Simulation summary

DFT-r2SCAN gives In4AuSb5 (Imm2, No. 44) a volume of 34 Å³ per atom.
N12 predicts that TaRu2In (P4/mmm) has a volume of 16 Å³ per atom.
PET-OMat-S (machine-learned potential) predicts that Ca5NbO6 (C2/m) (-1.2% uniaxial strain along [100]) has a volume of 14 Å³ per atom.
DFT-r2SCAN predicts that Ta3In (P4/mmm, No. 123) (-2.4% (100) biaxial strain) has a volume of 18 Å³ per atom.